Calculated properties

GaN, N-S pair (N(i)–S(N)), q = 0, point group Cs | HSE06 at r2SCAN's lattice | N–S bond length at the defect: 1.639 Å